PET-OMat-S (machine-learned potential) predicts that NiGe2 (Pnnm) has a wavenumber of the lowest-lying optical phonon at the Brillouin zone centre (negative if imaginary) of 54.93 cm-1.
DFT-PBEsol predicts that Ca2PCl (R-3m) has an elastic stiffness c13 of 21.90 GPa, an elastic stiffness c33 of 56.12 GPa, an elastic stiffness c44 of 21.07 GPa, a VRH Poisson's ratio of 0.248, a longitudinal wave velocity of the polycrystalline aggregate of 5.337 km/s and a S-wave velocity of the polycrystalline material of 3.090 km/s.
DFT-HSE06 predicts that ScGa4N5 (I4/m) has a theoretical energy gap of 2.8 eV.
DD-PBE0 predicts that cubic BaF2 has a theoretical minimum direct band gap of 11.50 eV. When it is measured, the smallest direct gap is 11.0 eV (fluorite, single crystal, Γ15-Γ1 interband transition, above exciton peak, reflection spectra).
TASK gives PbHg3S4 (I-42m) an electron effective mass m* of 0.64 m_0.
r2SCAN-L predicts that PbTiO3 (P21/m) has a theoretical minimum direct band gap of 3.148 eV.
DFT-PBEsol predicts that Y3Zn2Ga (P4/mmm) has a wavenumber of the lowest-lying optical phonon at the Brillouin zone centre (negative if imaginary) of 83.51 cm-1.
DFT (LDA) predicts that CoPb2 (I4/mcm) has an elastic Debye temperature θD of 214.4 K.
PET-OMat-S (machine-learned potential) gives MoRh3Zn2 (P4/mmm) a wavenumber of the lowest-lying optical phonon at the Brillouin zone centre (negative if imaginary) of 95.04 cm-1.
BEEF-vdW gives Ti2NiAg (P4/mmm) a density of states N(E) averaged over approximately EF ± 0.2 eV of 1.369 states/eV per atom and a ⟨vF⟩ of 2.691 10⁵ m/s.
rev-vdW-DF2 predicts that CaCdSe2 (P4/mmm) (fixed CaMgSe2 cell) has a density of states N(E) averaged over approximately EF ± 0.2 eV of 0.151 states/eV per atom and a ⟨vF⟩ of 3.369 10⁵ m/s.
DFT (LDA) predicts that Ti2InC MAX phase (-1.5% strain applied along the [0001] axis) has a V/N of 14 A^3/atom.
DD-RSH-CAM predicts that TlSbF6 (R-3m) (under +1.5% shear between [1-100] and [11-20]) has a theoretical energy gap of 8.1 eV.
DFT (LDA) predicts that Si4GeSn3 (Cmm2) has a bulk modulus B of 69 GPa.
DFT-r2SCAN predicts that InGa5As6 (R3) has an electron effective mass m* of 0.05 m_0.
DFT (LDA) gives Nb4N5 (I4/m) (biaxial ε∥ = +1.6%, (001) plane) a density of states N(E) averaged over approximately EF ± 0.2 eV of 0.254 states/eV per atom.
DFT-PBEsol predicts that Fe7Pd (R-3m) has a net spin moment of 2.3 μB/atom.
DFT-PBEsol predicts that Li2SiSe3 (Cc) has a formation energy per atom of -0.9 eV atom⁻¹.
DFT-PBEsol gives Sc3Ru2Ni (P4/mmm) a formation energy per atom of -0.6 eV atom⁻¹.
DFT-HSE06 gives V5Mo (Cmmm) (remark: without LO-TO splitting) a top zone-centre optical mode of 294 cm-1.
DFT-r2SCAN gives Au2S (Pn-3m) (+1.6% uniaxial strain along [111], other dimensions held) a theoretical minimum direct band gap of 2.391 eV.
r2SCAN+D3(BJ) predicts that ZrTiSe4 (P2/m) (+3% biaxial strain in the (100) plane) (remark: without LO-TO splitting) has a top zone-centre optical mode of 271 cm-1.
DFT-PBEsol predicts that LaAsO3 (R3m) has a theoretical energy gap of 4.0 eV.
optB88-vdW gives NbWSSe3 (P3m1) (at 2 GPa) a V/N of 20 A^3/atom.
SG4 predicts that Hf4Te3Se (C2) has a formation energy per atom of -0.9 eV atom⁻¹.
G0W0+BSE predicts that LaSeO3F (P-1) (-1.5% uniaxial strain along [001]) (remark: doubtful) has an EB of the lowest-lying direct exciton of 1.647 eV, a lowest bright exciton energy of 5.363 eV and a refractive index n at 589 nm with electron-hole interaction of 1.727.
DFT-PBEsol predicts that GaAlSb2 (Pmm2) has a V/N of 29 A^3/atom.
WC predicts that TiZn2 (P-3m1) (fixed ScZn2 cell) has a density of states N(E) averaged over approximately EF ± 0.2 eV of 0.674 states/eV per atom.
DFT-PBEsol gives Na2InGaH4 (Amm2) (remark: doubtful: two programs disagree under PBEsol) a relative permittivity εr (electronic contribution, averaged over directions) of 7.431 and a static refractive index n(0) averaged over directions of 2.726.
r2SCAN+rVV10 gives ZrMoS4 (Pmmn) a unit cell dimension a of 3.343 Å, a unit-cell parameter b of 12.17 Å, a unit-cell parameter c of 5.917 Å, a D_calc of 4.352 g/cm^3 and an average nearest-neighbor distance of 2.451 Å.
PBEsol+DMFT gives V2WB6 (R-3m) a largest paramagnetic-state d-shell local moment at long times of 0.220 μ_B, a max. d-shell μ_inst of 1.796 μ_B and a quasiparticle mass enhancement factor m*/mb of 1.207.
HISS predicts that ZnPt2In (Pmm2) has a wavenumber of the lowest-lying optical phonon at the Brillouin zone centre (negative if imaginary) of 43.34 cm-1.